Si vacancy near the interface of SiO2 on 4H-SiC(11-20), site 2.3 Å into 4H-SiC from slab interface 1 | HSE06 (remark: one site in one model; the defect moves or rebonds away from this site; a broken-symmetry spin state; this method missed its lab check) | transition level above valence band of 4H-SiC (+1/0): 1.86 eV | transition level above valence band of 4H-SiC (0/-1): 2.46 eV